First-principles data

We ran DD-RSH-CAM on an Al substitutional on Ga (Al$_{Ga}$) in IGZO [R3m] and found that its lower end of the stable charge-state range is 0.00 e.